Simulation summary

Within DFT-r2SCAN, Nb3Au2 on AlGaSb2(001) is found to have an interface energy of 0.80 J/m². Within DFT-r2SCAN, α-Ga2O3(0001) with a GdB2 overlayer is found to have an interface energy of -3.29 J/m². Within DFT-r2SCAN, CoSi on Cd2SeTe(001) is found to have an interface energy of 1.90 J/m². 4H-SiC(0001) with a VP overlayer was studied in DFT-r2SCAN, where its interface energy equals 1.27 J/m².